Computed values

InNiTlBr6 (No. 149) by HSE06 → calculated lowest direct bandgap 3.12 eV, bandgap calculated with spin–orbit coupling (SOC) 2.95 eV
SmCeTl2S4 (No. 10) by r²SCAN+rVV10 (remark: 4f levels left out) → calculated lowest direct bandgap 0.81 eV
MnGe13Si17P (Pm) by r2SCAN → calculated lowest direct bandgap 0.62 eV
Ca6N3I2Cl (No. 164) by HSE06 → calculated lowest direct bandgap 3.49 eV, bandgap calculated with spin–orbit coupling (SOC) 3.12 eV, calculated direct band gap with SOC 3.26 eV